formula & symmetry & system & theory & electron affinity [eV] \\
\hline
LiSrSb & Pnma & (101) slab, terminated by Sb over 2 Sr, from the bulk band edges & r2SCAN+rVV10 & 2.1 \\